Calculated properties

- V6ReFe in I4/mmm, (114) surface: DFT (r2SCAN) surface energy 2.90 J/m²
- bismuth copper selenide (Bi2Cu2Se5) in P3m1, (0001) surface plane: r²SCAN+rVV10 surface energy 0.17 J/m²
- Ti3C in P-3m1, (0001) surface: DFT (PBEsol) surface energy 1.88 J/m²
- majindeite (Mg2Mo3O8), (10-12) surface plane: r²SCAN+U (remark: may be polar) surface energy 1.51 J/m²